crystal & space group & method & states at the Fermi level [per eV per atom] \\
\hline
Cu3Ag2Au2 & #12 & r²SCAN & 0.27 \\
CaLa2N & #160 & r2SCAN+rVV10 & 0.30 \\